{"compound": "the second intermediate in the aqueous cleavage of the V-O bond of VO(OH)2-OVO(OH)2 (a cluster model of V2O5) by HF2⁻", "system": "3 further explicit waters, etchant at 1 mol/L, a path on which the metal first binds the new group; at this point: with the bond whole and a new group other than water on the metal", "method": "B3LYP-D4/C-PCM", "V(central)–O(leaving) bond length [Å]": 1.729}